Relaxed structures from a DFT study of antisite disorder in Os2Al3 (I4/mmm); long-range order parameter 0.75, where 1 is ordered and 0 random, begun with parallel moments

They can include metastable forms, forms that only their symmetry keeps from distorting, and reference structures, such as a clean host or a free molecule. Many lattices were held, and may come from another functional. Learned potentials proposed many of the starting structures, and made any amorphous part.

A periodic cell (120 Al and 80 Os atoms, net moment 1.4 μB), relaxed in PBEsol with the lattice free:
200
Lattice="6.2632 12.4433 0.0074 -12.4323 6.1748 0.0281 -0.0223 0.0197 14.4225" pbc="T T T"
Os -9.047 9.323 0.034
Al -9.182 12.259 0.048
Os -6.36 9.198 0.072
Al -6.19 12.549 0.096
Al -6.183 15.575 0.094
Al -3.095 15.673 0.111
Os 0.002 9.218 0.166
Os -3.35 12.017 0.439
Os -4.685 4.437 1.1
Al 1.404 4.518 1.198
Al 1.466 14.13 1.207
Os -1.329 4.676 1.257
Al -4.578 7.831 1.376
Al 1.829 7.88 1.369
Os -1.502 1.512 1.492
Os -1.871 7.801 1.464
Os 1.647 10.784 1.505
Os -7.738 4.669 1.551
Os -10.813 7.815 1.587
Al -4.998 10.722 1.559
Os -1.421 10.868 1.573
Os 4.691 10.993 1.573
Os -1.406 13.928 1.58
Os -7.853 13.984 1.621
Os -4.578 14.052 1.65
Os -4.628 17.087 1.622
Os -7.841 7.668 1.652
Os -7.586 10.909 1.709
Al -3.137 5.875 2.526
Al -3.119 3.094 2.68
Os 2.62 5.987 2.757
Al -6.038 6.081 2.801
Al 0.022 6.317 2.777
Al -0.1 3.056 2.879
Al -6.178 3.264 2.9
Al -12.368 6.185 2.871
Al -9.378 6.155 2.903
Os 0.16 9.083 2.851
Al -9.379 9.414 2.877
Al 3.243 9.449 2.9
Al 0.186 12.468 2.85
Al -6.187 12.624 2.92
Os 2.855 12.821 2.86
Al -6.275 15.558 2.858
Al -2.958 15.569 2.894
Al -6.239 9.044 3.019
Al -3.035 9.427 2.968
Al -3.079 12.399 2.955
Os -4.356 7.484 4.031
Os 1.556 10.808 4.181
Os -4.286 4.658 4.329
Al 4.43 11.209 4.27
Al -8.092 13.754 4.266
Al -7.71 4.746 4.443
Al -7.819 7.666 4.422
Al -1.351 10.775 4.381
Al -7.827 10.871 4.361
Al -1.398 13.95 4.397
Al -4.56 14.119 4.385
Al -4.59 17.035 4.432
Al -1.605 1.471 4.456
Al -1.615 4.763 4.484
Al 1.541 7.722 4.502
Al -10.897 7.771 4.458
Al -1.531 7.761 4.452
Al -4.638 10.766 4.453
Al 1.611 14.112 4.532
Al 1.472 4.719 4.557
Os -6.173 9.221 5.61
Os 3.148 9.39 5.645
Os -3.061 12.409 5.62
Os -0.128 3.109 5.673
Os -6.176 3.177 5.728
Os -9.343 6.192 5.706
Os -6.052 6.231 5.689
Os -9.325 9.307 5.707
Os -3.08 9.267 5.725
Os 0.089 12.36 5.74
Os -2.909 15.527 5.656
Os 3.07 6.179 5.805
Os 0.05 9.295 5.849
Al -6.186 12.39 5.806
Os 3.048 12.543 5.832
Al -6.5 15.696 5.753
Os -6.2 18.531 5.785
Os -0.078 6.237 5.873
Al -3.076 3.151 6.023
Os -3.116 6.28 5.991
Al -7.754 4.715 7.248
Al -7.785 7.741 7.234
Al -10.778 7.859 7.222
Al -7.825 10.748 7.232
Al -4.564 10.752 7.212
Os -1.434 13.922 7.168
Al -4.447 14.045 7.154
Al -4.407 17.007 7.158
Al -1.542 1.489 7.316
Al 1.527 4.648 7.292
Al -4.76 4.734 7.324
Al -4.682 7.832 7.289
Al 1.556 7.809 7.312
Al -1.522 10.832 7.252
Al 1.563 10.857 7.312
Al 4.44 11.01 7.287
Al -7.984 13.984 7.278
Al -1.448 4.742 7.378
Al -1.533 7.854 7.371
Al 1.513 13.949 7.354
Os -6.203 12.465 8.349
Os -6.191 15.644 8.489
Os -3.104 3.129 8.709
Al -12.241 6.126 8.659
Os -6.257 9.334 8.733
Os -3.084 12.41 8.658
Os -3.051 15.524 8.705
Os -0.007 15.536 8.75
Os 0.007 3.061 8.791
Os -9.407 6.182 8.786
Os -6.249 6.227 8.791
Os -3.116 6.248 8.839
Os 3.115 6.233 8.773
Os -9.306 9.356 8.815
Os -3.114 9.382 8.847
Os 3.169 9.367 8.809
Os 0.02 12.428 8.806
Os 0.036 6.264 8.867
Os 0.023 9.346 8.868
Os 3.104 12.47 8.864
Al -4.725 13.986 9.802
Al -4.817 10.975 9.928
Al -7.632 13.934 9.93
Al -1.602 13.924 9.936
Al -1.548 1.501 10.049
Al -4.694 4.621 10
Al -1.541 4.689 10.016
Al -7.82 7.763 10.041
Al -4.688 7.812 10.035
Al -7.63 11.039 10.037
Al -7.786 4.641 10.065
Al 1.559 4.688 10.068
Al -10.768 7.805 10.092
Al -1.582 7.807 10.118
Al 1.641 7.836 10.058
Al -1.536 10.925 10.109
Al 1.58 10.88 10.132
Al 4.75 10.897 10.077
Al 1.57 14.052 10.088
Al -4.589 16.926 10.102
Os -6.034 12.689 11.433
Al 0.06 3.012 11.525
Al -3.196 6.221 11.53
Al -6.239 6.266 11.519
Al 0.112 6.366 11.543
Al -6.257 9.331 11.547
Al -3.31 12.404 11.516
Al -3.028 3.099 11.554
Al -9.375 6.146 11.555
Al 0.004 9.338 11.624
Al 3.206 9.323 11.604
Al -9.258 9.437 11.629
Al -3.194 9.416 11.563
Al -9.278 12.444 11.627
Al 3.13 12.444 11.584
Al 0.045 12.5 11.642
Al -0.231 15.3 11.621
Al -12.351 6.165 11.662
Al -6.153 15.384 11.736
Al -3.025 15.432 11.694
Os -1.515 1.524 12.84
Os -7.745 4.7 12.811
Os -7.816 7.76 12.821
Os -1.633 7.789 12.833
Os 4.753 10.899 12.843
Al -4.896 4.467 12.946
Al -1.307 4.717 12.948
Os 1.492 4.668 12.917
Os -10.77 7.774 12.897
Os -4.727 7.822 12.881
Os -1.527 10.95 12.877
Os 1.584 10.853 12.897
Os -7.629 10.95 12.906
Os 1.64 14.103 12.937
Os -4.606 17.024 12.907
Os 1.603 7.828 12.971
Os -4.781 10.9 13.014
Os -7.764 13.934 13.052
Os -4.507 13.973 13.162
Al -1.978 13.512 13.407
Al 0.024 2.828 14.338
Al -3.148 6.223 14.277
Al -3.024 9.439 14.292
Al -0.345 15.486 14.335
Al -2.877 3.028 14.353
Al -9.38 6.165 14.438
Al -6.379 6.281 14.393
Al -0.079 6.532 14.361
Al 3.297 9.51 14.355
Al 0.105 12.27 14.396
Al 3.183 12.387 14.382
Al -6.119 18.595 14.45

A periodic cell (120 Al and 80 Os atoms, net moment 1.8 μB), relaxed in PBEsol with the lattice free:
200
Lattice="6.2669 12.4179 0.0207 -12.4494 6.1671 0.0282 -0.0163 0.0316 14.4319" pbc="T T T"
Al -9.37 6.133 0.046
Os -9.049 9.285 0.043
Al -9.234 12.291 0.044
Al -6.12 18.543 0.05
Os -6.324 9.227 0.129
Al -6.323 12.464 0.079
Al -6.218 15.547 0.109
Al -3.071 15.58 0.121
Os 0.025 9.331 0.204
Al 1.426 4.486 1.195
Os -4.635 4.669 1.179
Os -1.386 4.637 1.267
Al -4.533 10.987 1.295
Al 1.386 13.884 1.278
Al -4.694 7.662 1.404
Al 1.745 7.886 1.422
Os -1.524 1.534 1.496
Os -1.704 7.795 1.499
Os -1.829 10.753 1.526
Os 1.781 10.82 1.473
Os -7.752 4.633 1.595
Os -10.827 7.803 1.598
Os 4.741 10.962 1.574
Os -4.61 17.033 1.637
Os -7.831 7.694 1.706
Os -7.674 10.895 1.694
Os -7.829 13.935 1.651
Os -4.617 13.947 1.664
Os -1.314 13.927 1.65
Al -3.034 6.003 2.647
Al -3.174 3.112 2.688
Os 2.6 5.987 2.757
Al 0 6.225 2.796
Os 0.127 9.326 2.836
Al 0.044 12.197 2.832
Al -0.102 3.067 2.886
Al -6.074 3.31 2.908
Al -6.13 6.076 2.885
Al -12.379 6.172 2.862
Al -9.369 6.161 2.931
Al -6.148 9.258 2.929
Al -9.411 9.393 2.907
Al 3.287 9.42 2.902
Al -6.15 12.455 2.896
Os 2.943 12.784 2.903
Al -6.262 15.52 2.875
Al -2.998 15.509 2.929
Al -3.135 9.271 2.964
Al -3.047 12.455 2.971
Os -4.48 7.507 4.117
Os 1.628 10.836 4.201
Os -4.303 4.713 4.328
Al 4.472 11.18 4.304
Al -8.051 13.719 4.273
Al -7.773 7.73 4.412
Al 1.506 7.737 4.442
Al -1.481 7.792 4.435
Al -1.488 10.708 4.439
Al -7.884 10.862 4.368
Al -4.615 14.043 4.427
Al -1.338 13.96 4.405
Al -1.581 1.493 4.481
Al -7.734 4.698 4.466
Al -10.91 7.751 4.467
Al -4.57 10.801 4.506
Al 1.533 13.958 4.506
Al -4.581 17.014 4.457
Al -1.656 4.712 4.559
Al 1.478 4.72 4.571
Os -6.187 9.297 5.642
Os 3.151 9.363 5.639
Os -3.011 12.418 5.644
Os -0.094 3.104 5.691
Os -6.132 3.166 5.745
Os -9.334 6.194 5.71
Os -6.107 6.224 5.732
Os -9.345 9.297 5.718
Os -2.923 15.476 5.681
Os 3.058 6.197 5.801
Os -3.103 9.229 5.766
Os 0.053 9.299 5.841
Al -6.24 12.308 5.838
Os 0.06 12.309 5.76
Al -6.484 15.661 5.785
Os -6.201 18.493 5.812
Os -0.097 6.233 5.854
Os 3.077 12.543 5.867
Al -3.21 3.085 6.016
Os -3.133 6.329 5.998
Al -10.787 7.836 7.232
Al -7.796 7.757 7.246
Os -1.427 13.915 7.207
Al -4.479 14.004 7.176
Al -4.411 17 7.196
Al -1.552 1.537 7.31
Al -7.775 4.691 7.257
Al 1.526 4.65 7.298
Al -4.76 4.756 7.341
Al -4.73 7.831 7.318
Al 1.543 7.785 7.303
Al -7.876 10.741 7.269
Al -4.553 10.758 7.253
Al -1.536 10.796 7.278
Al 1.573 10.841 7.312
Al 4.446 10.971 7.296
Al -7.993 13.949 7.291
Al -1.482 4.705 7.366
Al -1.513 7.843 7.374
Al 1.47 13.874 7.382
Os -6.222 12.439 8.387
Os -6.213 15.612 8.526
Os -3.146 3.116 8.706
Al -12.325 6.165 8.663
Os -3.062 12.407 8.668
Os -0.002 3.044 8.803
Os -9.409 6.185 8.801
Os -6.285 6.216 8.809
Os 3.111 6.222 8.79
Os -3.102 6.251 8.844
Os -9.333 9.336 8.836
Os -6.262 9.34 8.773
Os 3.17 9.331 8.808
Os -0.013 12.379 8.85
Os -3.071 15.48 8.751
Os -0.01 15.511 8.811
Os 0.019 6.23 8.863
Os -3.14 9.345 8.867
Os 0.023 9.336 8.864
Os 3.124 12.45 8.875
Al -4.734 13.939 9.812
Al -1.567 4.639 10.027
Al -4.655 4.687 9.988
Al -4.774 10.99 9.953
Al -7.654 13.889 9.974
Al -1.58 13.915 10.044
Al -1.601 1.561 10.091
Al -7.853 4.621 10.054
Al 1.554 4.682 10.073
Al -10.794 7.771 10.105
Al -7.829 7.785 10.06
Al -4.722 7.762 10.062
Al -1.542 7.816 10.113
Al 1.609 7.802 10.055
Al 1.631 10.828 10.101
Al -1.605 10.877 10.126
Al 4.734 10.877 10.092
Al -7.659 11.019 10.079
Al 1.545 13.963 10.088
Al -4.639 16.96 10.088
Al 0.078 3.01 11.541
Al -6.195 3.159 11.529
Al -6.347 6.218 11.5
Al -3.075 6.26 11.525
Os -5.98 12.658 11.468
Al -3.205 3.083 11.625
Al -9.377 6.137 11.599
Al 0.083 6.307 11.576
Al 3.119 6.273 11.622
Al -3.231 9.349 11.582
Al 0.031 9.348 11.623
Al 3.196 9.281 11.618
Al -9.285 9.409 11.636
Al -6.215 9.357 11.596
Al 0.092 12.287 11.584
Al 3.125 12.423 11.615
Al -3.145 15.439 11.644
Al -12.396 6.184 11.688
Al -3.254 12.44 11.658
Al -6.195 15.403 11.695
Os -1.578 7.818 12.843
Os -1.57 1.582 12.863
Os -7.803 4.592 12.852
Os 1.513 4.653 12.941
Os -4.756 7.663 12.879
Os -10.786 7.762 12.929
Os -7.789 7.772 12.855
Os 1.627 10.803 12.924
Os -7.682 10.926 12.897
Os -1.63 10.856 12.905
Os 4.75 10.892 12.861
Os -4.635 16.991 12.947
Al -1.385 4.596 12.968
Al -4.783 4.835 13.023
Os 1.559 7.819 13.021
Os -7.781 13.928 13.03
Os 1.451 13.942 13.001
Al -1.361 13.973 12.959
Os -4.763 10.86 13.101
Os -4.66 13.956 13.208
Al -3.115 9.253 14.284
Al 0.015 2.834 14.369
Al -3.069 3.002 14.402
Al -6.35 3.254 14.439
Al -6.506 6.275 14.445
Al -2.987 6.305 14.359
Al -0.085 6.461 14.359
Al 3.328 9.451 14.383
Al -0.034 12.083 14.443
Al 3.236 12.369 14.388
Os -2.881 12.726 14.414

A periodic cell (120 Al and 80 Os atoms, net moment 2.7 μB), relaxed in PBEsol with the lattice free:
200
Lattice="-12.3931 0.0181 -0.0125 0.0146 -0.0043 14.5629 -0.0227 15.448 -0.0044" pbc="T T T"
Al -6.08 0.125 0.008
Al -6.391 6.166 0.004
Al -2.971 6.245 0.044
Al -12.382 9.314 0.004
Al -6.378 9.45 0.002
Al -3.18 12.276 0.009
Os -9.325 9.294 0.05
Al -2.993 9.354 0.072
Al -6.1 12.295 0.103
Os -10.855 4.523 1.327
Os -7.733 13.944 1.278
Al -1.691 14.092 1.272
Os -1.446 1.408 1.424
Os -10.878 1.581 1.402
Os -7.76 1.588 1.371
Os -7.801 4.563 1.424
Os -1.588 4.636 1.425
Al -4.849 7.926 1.437
Os -10.795 13.864 1.377
Os -4.679 1.689 1.485
Os -10.816 7.736 1.47
Al -4.373 4.31 1.637
Os -7.735 7.708 1.63
Os -1.388 7.669 1.569
Os -7.78 10.842 1.572
Os -1.469 10.812 1.572
Os -10.846 10.863 1.601
Os -4.542 13.964 1.565
Os -4.64 10.783 1.672
Al -9.289 0.088 2.676
Al -9.391 6.034 2.739
Al -3.07 6.302 2.773
Al -2.975 9.227 2.839
Al -9.241 12.478 2.776
Os -0.258 12.765 2.818
Al -12.349 15.404 2.812
Al -6.268 15.44 2.785
Al -3.137 0.191 2.871
Al -6.33 3.114 2.948
Al -0.071 3.16 2.897
Al -6.283 5.975 2.87
Al -12.344 9.273 2.879
Al -9.345 9.285 2.901
Al -3.024 12.413 2.876
Al -6.264 12.522 2.867
Os -9.336 3.045 3.032
Os -12.145 5.927 2.973
Al -6.317 9.378 2.976
Os -2.836 2.845 3.114
Os -4.453 4.729 4.177
Os -7.965 14.101 4.234
Os -1.705 4.833 4.28
Al -1.309 7.507 4.345
Al -7.82 7.647 4.403
Al -4.731 7.664 4.417
Al -7.824 10.93 4.424
Al -4.652 10.891 4.355
Al -10.904 10.965 4.362
Al -1.434 10.97 4.377
Al -4.624 13.962 4.416
Al -7.848 1.503 4.507
Al -4.644 1.62 4.498
Al -7.928 4.589 4.541
Al -10.844 7.613 4.47
Al -10.822 13.913 4.462
Al -1.467 1.495 4.612
Al -10.816 1.62 4.552
Al -10.753 4.576 4.577
Al -1.527 13.966 4.582
Os -6.226 9.311 5.603
Os -6.213 3.132 5.71
Os -6.245 6.129 5.718
Os -9.357 9.277 5.666
Al -2.915 9.251 5.749
Os -0.066 9.263 5.7
Os -6.243 12.434 5.716
Os -3.117 12.366 5.723
Os -6.186 0.023 5.792
Os -3.081 3.13 5.85
Os -12.38 12.401 5.829
Os -9.291 12.423 5.803
Os -12.301 0.027 5.853
Os -3.096 0.012 5.895
Os -0.017 3.127 5.909
Os -12.291 6.113 5.902
Al -3.187 6.127 5.852
Os -9.306 0.012 5.966
Os -9.293 3.057 5.988
Os -9.277 6.199 5.982
Al -4.647 10.813 7.114
Al -1.545 4.647 7.232
Al -10.88 7.83 7.238
Al -4.856 7.789 7.211
Al -7.685 7.877 7.166
Al -7.869 10.735 7.173
Al -10.774 10.873 7.226
Al -1.574 10.993 7.246
Al -4.726 13.85 7.195
Al -1.502 1.496 7.317
Os -7.715 1.563 7.334
Al -4.724 1.659 7.268
Al -4.756 4.538 7.268
Al -7.69 4.573 7.306
Al -1.372 7.647 7.287
Al -1.488 13.856 7.304
Al -7.752 13.959 7.286
Al -10.862 1.552 7.401
Al -10.807 4.623 7.365
Al -10.859 13.859 7.364
Os -3.148 6.205 8.448
Os -3.047 9.263 8.463
Al -6.222 12.17 8.643
Os -6.309 6.244 8.74
Al -9.198 6.331 8.703
Os -6.225 9.401 8.734
Al -3.23 15.371 8.673
Os -2.981 3.081 8.837
Os -9.337 9.213 8.837
Al -0.073 9.399 8.76
Os -9.229 12.325 8.846
Os -3.171 12.392 8.795
Os -6.09 0.055 8.856
Os -9.275 3.111 8.928
Os -6.194 3.13 8.895
Al -0.123 3.208 8.898
Os -0.043 6.141 8.907
Os -0.033 12.191 8.91
Os -9.31 15.435 8.872
Os -0.014 15.384 8.894
Al -4.604 7.757 9.865
Al -4.576 4.759 9.971
Al -7.75 1.504 10.138
Al -4.573 1.625 10.144
Al -1.754 7.662 10.092
Al -4.503 10.691 10.077
Al -10.86 13.823 10.141
Al -4.744 13.816 10.142
Al -1.587 13.838 10.118
Al -7.671 13.896 10.06
Al -1.564 1.412 10.163
Al -10.863 1.558 10.18
Al -10.775 4.739 10.196
Al -7.718 4.717 10.188
Al -1.797 4.883 10.21
Al -10.916 7.74 10.168
Al -7.645 7.833 10.174
Al -7.782 10.748 10.202
Al -1.791 10.748 10.221
Al -10.785 10.818 10.197
Al -9.276 3.127 11.639
Al -6.238 3.077 11.593
Al -2.964 3.073 11.602
Os -3.439 6.307 11.624
Os -3.279 9.035 11.573
Al -9.317 15.411 11.637
Al -6.092 0.058 11.652
Al -0.045 3.155 11.712
Al -0.054 6.187 11.714
Al -6.064 6.285 11.706
Al -9.311 9.223 11.733
Al -0.078 12.281 11.705
Al -9.255 12.377 11.672
Al -0.016 15.358 11.664
Al -9.275 6.229 11.789
Al -0.096 9.231 11.791
Al -6.038 9.264 11.765
Al -6.135 12.286 11.769
Al -3.15 12.378 11.79
Al -3.132 15.384 11.777
Os -7.739 1.511 12.932
Os -1.512 1.503 12.939
Os -10.83 1.553 12.899
Os -4.624 1.711 12.94
Os -7.626 4.659 12.931
Os -10.844 4.65 12.965
Os -1.639 4.682 12.999
Os -10.858 7.746 13.033
Os -7.692 7.769 13.016
Os -10.831 10.79 12.982
Os -7.759 10.832 12.959
Os -1.611 10.769 13.05
Os -10.819 13.878 12.96
Al -4.565 4.589 13.098
Os -1.637 7.71 13.094
Os -4.62 10.795 13.118
Os -4.726 13.93 13.069
Os -1.561 13.872 13.126
Al -7.646 13.911 13.163
Os -4.65 7.785 13.494
Al -12.267 0.047 14.393
Al -9.283 3.062 14.416
Os -9.319 15.454 14.446
Al -3.212 0.147 14.467
Al -2.874 2.917 14.517
Al -6.293 3.031 14.505
Al -0.006 3.056 14.457
Al -12.366 6.179 14.507
Al -9.277 6.187 14.514
Al -9.329 12.236 14.533
Al -12.355 12.291 14.503

A periodic cell (120 Al and 80 Os atoms, net moment 0.5 μB), relaxed in PBEsol with the lattice free:
200
Lattice="6.1919 12.4109 -0.012 -12.387 6.2072 0.0242 -0.028 3.1026 14.5248" pbc="T T T"
Al -0.006 3.11 0.01
Al 3.021 6.113 -0.004
Al -9.2 9.269 0.024
Al -6.197 9.308 0.041
Al -6.122 12.23 0.07
Os -4.727 4.673 1.27
Os -7.672 4.703 1.438
Os 1.577 7.719 1.433
Os -10.817 7.81 1.432
Os 1.619 10.882 1.373
Al 4.603 11.048 1.443
Al -4.454 13.963 1.403
Os 1.446 13.968 1.402
Os -1.649 4.636 1.491
Os 1.587 4.587 1.462
Os -7.693 7.695 1.532
Os -4.678 7.734 1.482
Os -1.555 7.667 1.467
Os -1.537 10.804 1.526
Al -7.829 13.829 1.516
Os -1.592 14.021 1.541
Os -1.544 1.554 1.557
Os -4.579 10.877 1.609
Os -4.659 17.089 1.59
Os -7.746 10.929 1.685
Al -3.281 3.12 2.686
Al 0.036 6.085 2.74
Al 0.05 9.278 2.692
Al -0.01 12.389 2.722
Al -3.223 6.16 2.779
Al -3.085 9.187 2.789
Al -6.159 9.274 2.844
Al 2.965 12.533 2.844
Al -2.992 15.679 2.824
Al -9.305 6.312 2.909
Al -9.239 9.191 2.859
Al 2.868 9.286 2.944
Al -2.997 12.399 2.873
Al -6.156 15.509 2.901
Al -6.059 18.751 2.904
Os 0.034 3.162 3.017
Os -6.114 6.04 2.99
Al -9.462 12.392 2.972
Al -6.085 12.356 2.959
Os 0.126 15.731 2.987
Al -1.685 4.569 4.35
Al -1.581 10.793 4.299
Al 4.651 14.026 4.346
Al -1.502 14.187 4.313
Al -1.49 7.62 4.352
Al -7.587 7.683 4.445
Os 1.154 7.783 4.352
Al -7.715 10.811 4.382
Al -4.542 10.796 4.422
Al 4.57 10.859 4.397
Al -7.755 13.985 4.429
Al 1.392 14.003 4.358
Al -4.605 17.072 4.397
Al 1.652 4.552 4.454
Al -4.684 7.688 4.468
Os -10.983 7.983 4.483
Al 1.459 10.956 4.493
Al -4.553 13.985 4.522
Al -4.71 4.652 4.601
Al -1.424 17.056 4.553
Os 2.989 9.261 5.636
Os -6.189 15.512 5.639
Os -9.275 6.236 5.748
Os -3.07 6.153 5.734
Os -6.112 9.316 5.739
Os -9.247 12.378 5.673
Os -6.17 12.439 5.655
Os -2.893 12.433 5.704
Os 3.1 12.533 5.652
Os -6.184 18.562 5.687
Os 0.027 5.927 5.821
Os -2.927 9.263 5.777
Al -0.236 12.563 5.835
Os -3.084 15.541 5.763
Os -6.181 6.176 5.917
Os -9.141 9.24 5.86
Al -0.046 9.227 5.898
Os 0.087 15.411 5.946
Al -3.247 2.99 6.03
Al -0.019 3.279 5.961
Os 1.26 11.001 7.045
Os -10.953 7.74 7.115
Al -4.676 10.92 7.12
Al 4.56 10.89 7.14
Al -7.805 14.059 7.135
Al -4.702 7.639 7.245
Al -7.712 10.8 7.204
Al -4.581 17.113 7.203
Al -1.567 7.576 7.3
Al 1.642 7.611 7.255
Al -7.609 7.709 7.315
Al -1.489 10.802 7.305
Al 4.635 13.854 7.32
Al -4.745 4.712 7.442
Al -1.643 4.758 7.427
Al -10.671 11.007 7.37
Os -4.72 13.844 7.353
Al 1.443 13.823 7.448
Al -1.615 14.222 7.365
Al -1.56 17.087 7.356
Os 3.031 9.405 8.54
Os -6.191 15.63 8.484
Os -6.25 18.564 8.649
Os 0.034 6.22 8.741
Al -9.462 9.108 8.678
Al -3.282 9.235 8.701
Os 3.08 12.349 8.728
Al -6.348 12.437 8.715
Al -3.01 12.504 8.744
Os 0.062 3.092 8.817
Os -6.001 9.334 8.791
Os 0.058 9.276 8.766
Os -9.08 12.449 8.838
Os 3.126 15.525 8.802
Os -3.186 18.681 8.827
Os -6.24 6.204 8.918
Os -3.137 6.261 8.859
Os -0.176 12.377 8.93
Os -3.193 15.535 8.88
Os -0.016 15.51 8.932
Al -7.726 14.358 10.026
Al -1.48 4.707 10.114
Al 1.628 7.741 10.079
Al -1.525 7.773 10.051
Al -7.742 10.685 10.09
Al 1.615 10.831 10.097
Al 1.584 13.924 10.094
Al 4.642 13.871 10.071
Al -4.826 14.055 10.066
Al -4.817 17.076 10.091
Al -4.647 4.648 10.183
Al -4.728 7.673 10.237
Al -7.74 7.771 10.169
Al -1.558 10.684 10.189
Al -10.886 11.01 10.209
Al -1.546 14.078 10.247
Al -1.628 17.082 10.157
Al -4.82 20.028 10.19
Al -4.777 10.976 10.255
Os -7.619 16.959 10.335
Os -6.437 12.601 11.305
Os -0.155 6.412 11.625
Al -0.059 12.354 11.608
Al -9.099 12.456 11.636
Al -0.022 3.114 11.682
Al -6.261 6.177 11.695
Al -3.077 6.202 11.666
Al 0.042 9.197 11.709
Al -6.198 9.315 11.709
Al 3.232 12.283 11.719
Al -3.15 12.443 11.737
Al -3.229 15.533 11.726
Al 3.148 15.529 11.655
Al -0.038 15.581 11.66
Al -3.17 18.602 11.7
Al -9.332 9.338 11.761
Al -3.18 9.333 11.759
Al 3.204 9.415 11.836
Al -6.289 15.579 11.926
Al -6.325 18.508 11.888
Os -4.657 7.741 12.92
Os -7.785 7.782 12.942
Os -1.547 10.819 12.934
Os -10.842 10.961 12.915
Os -4.735 10.953 12.948
Os -1.531 13.943 12.931
Os 1.523 17.033 12.925
Os -1.545 4.666 13.016
Os 1.658 7.694 12.952
Os -7.72 10.889 13.011
Os 1.5 10.871 12.967
Os -4.735 13.942 13.022
Al 1.501 13.963 13.029
Os -1.626 17.055 12.967
Os -4.702 20.173 12.968
Os -1.638 7.8 13.133
Os 4.564 13.997 13.13
Os -7.743 13.971 13.199
Os -4.657 17.064 13.248
Os -7.739 17.084 13.44
Al -6.236 9.345 14.426
Al -0.089 18.609 14.421
Al -3.163 6.169 14.469
Os 0.001 9.187 14.465
Al -9.313 9.334 14.506
Al -12.29 9.42 14.477
Al -3.201 9.412 14.478
Al -0.115 12.326 14.497
Al -3.13 12.402 14.51
Al 2.948 12.368 14.48
Al -3.022 15.373 14.477
Al -0.142 15.575 14.501
Al 3.035 15.7 14.477
Al -3.035 18.743 14.453
Al -6.125 18.766 14.533
